Computed values

transition-state theory on r²SCAN+rVV10 (no better than guessing on published processes) predicts that the initial uptake of HfCl4 after the inhibitor diethyl sulfide (100 Pa; a full layer wherever it stays) on bare Cu(111) versus amorphous HfO2 with 6.7 OH per nm² (precursor at 10 Pa) (remark: this method missed its lab check on sticking probabilities; first steps on ideal surfaces, not a film's selectivity; one patch of a glass that a learned potential made; the limits are for a further step that takes 1 s or no time; this approach missed its lab check on selectivity; uptake on Cu(111) is rough; uptake on HfO2 may be too high) has a lower bound on log10(r_uptake on Cu(111) / r_uptake on HfO2) at 150 °C of -3.0, a lower bound on log10(r_uptake on Cu(111) / r_uptake on HfO2) at 250 °C of -7.5, a lower bound on log10(r_uptake on Cu(111) / r_uptake on HfO2) at 350 °C of -7.2, an upper bound on log10 of the uptake-rate ratio, Cu(111) to HfO2, at 150 °C of 0.0, an upper bound on log10 of the uptake-rate ratio, Cu(111) to HfO2, at 250 °C of 0.0 and an upper bound on log10 of the uptake-rate ratio, Cu(111) to HfO2, at 350 °C of 0.0.

r2SCAN meta-GGA predicts that the B_Si-S_Si complex in diamond cubic Si in Fd-3m (charge +1, C3v symmetry, local vibrational mode: the only one, 2-fold degenerate) has a proportion of the vibrational mode's kinetic energy localised on the boron of the defect of 0.78, a mode KE fraction on one Si at 2.04 Å from defect B (max. of 3 values) of 0.07, a 2nd highest kinetic energy distribution (KED) fraction among the 3 silicon atoms 2.04 Å from the defect's boron of 0.07 and a mode KE fraction on one Si at 2.04 Å from defect B (3rd highest of 3 values) of 0.07.

RPBE//rev-vdW-DF2 gives MoN(CO) adsorbed on Mo/N-terminated β-Mo2N(001) (remark: the same calculation in rev-vdW-DF2 missed its lab check) a formation energy with Mo(s), CH4(g), H2O(g), NH3(g) and H2(g) as reference species of 2.83 eV.

ωB97M-V/C-PCM//B3LYP-D4 predicts that the aqueous oxidation of the Si-H bond of Si-H at a corner of a ten-atom cage cut from silicon and capped with H, as on a (111) face (a cluster model of silicon) by H2O2 (3 further explicit waters, etchant at 1 mol/L, multistep oxidation) (remark: this method missed its lab check; the change with temperature is unreliable) has a per-bond log10 TST rate (rate in s⁻¹) for 1 M etchant at T = 80 °C of -10.9.

HSE06 hybrid DFT gives an In atom (bonded to 5 O at 2.07 to 2.32 Å; 4.2 Å from the defect's centre; 0.3 Å into the amorphous InGaZnO4 from the interface) at an O vacancy with added H (charge +3; 1.8 Å into the amorphous InGaZnO4 from the interface) in a stack of SiO2 on InGaZnO4 (both amorphous) (remark: one small model of the interface; includes a wider rearrangement of the stack; atoms move off their sites; the passivant doesn't stay bonded at the defect) a ground-state intrinsic atomic orbital charge q_IAO of In of 1.31 e.

ωB97M-V//ωB97X-D3(BJ) predicts that the gas-phase dissociation SOF⁻ → SO + F⁻ (remark: not checked against measurements) has a dissociation energy D_0 of 1.71 eV.

HSE06 on r²SCAN geometries predicts that an O atom (bonded to 2 Ga and 1 Zn; 3.27 Å from the defect) at an O vacancy (charge +2; the missing O was bonded to 1 Ga and 3 Zn; nearest metals Zn at 2.0 Å, Zn at 2.3 Å, Zn at 2.5 Å, Ga at 3.2 Å and Ga at 3.2 Å) in non-crystalline Ga-Zn oxide of metal composition Ga:Zn = 1:1 (remark: such values missed their lab check; a learned potential made the glass; includes a lasting rearrangement of the glass) has a ¹⁷O quadrupole coupling constant (C_Q) of 6.94 MHz.

HSE06 on r²SCAN geometries predicts that an O atom (bonded to 3 In at 2.09 to 2.15 Å) (the lower in coupling of 2 such) in amorphous In-Ga-Zn-O (In:Ga:Zn = 4:2:3) (defect-free, quenched sample 3) (remark: such values missed their lab check; a learned potential made the glass) has a ¹⁷O quadrupole coupling constant (C_Q) of 5.69 MHz.

PBEsol (partly with r²SCAN force constants) + T-matrix and Boltzmann transport predicts that F on O's site in monoclinic HfO2 in P21/c (threefold O site, charge -1, no free-carrier scattering, 1e20 defects/cm³, 300 K, relaxation-time approximation) (remark: the same calculation in r2SCAN missed its lab check on dopants that give free carriers; the defect's scattering is probably a little low; the change in the bonds probably reaches beyond the atoms calculated; the host's anharmonic force constants fit less well than usual; sensitive to a small gap between the defect's levels) has a frequency at which the cumulative κ_L reaches 50% of its total of 2.1 THz and a MFP below which phonons contribute 50% of the lattice thermal conductivity of 40 nm.

ωB97M-V//ωB97X-D3(BJ) predicts that the ion-pair process e⁻ + Sn(SiCl3)Cl3 → [SnCl3]⁻ + [SiCl3]⁺ + e⁻ (gas phase) (remark: not checked against measurements) has a 0 K thermochemical limit for the reaction of 6.30 eV.

r²SCAN ΔSCF on r²SCAN+rVV10 geometries predicts that a Mo atom (in F5Mo; bonded to 5 F, and to Al of the surface) of the adsorbed product of the step MoF6 → MoF5* + F* on bare Al(111) surface (coverage 0.91 per nm²) (remark: its lab check passed, but had no case like this; its calibration, in a metal, may not carry over; the product may have lower forms; about the mean of a spin-split line; less sure for a transition metal in a compound) has a Mo 3d5/2 binding energy (referenced to the Fermi level, calibrated to one measured line) of 229.11 eV.

r²SCAN-D4//ωB97X-D3(BJ) gives the gas-phase dissociative ionization e⁻ + Ta(SiMe3)Cl4 → TaCl4⁺ + SiMe3 + 2 e⁻ (remark: not checked against measurements) a 0 K thermochemical limit for the reaction of 9.01 eV.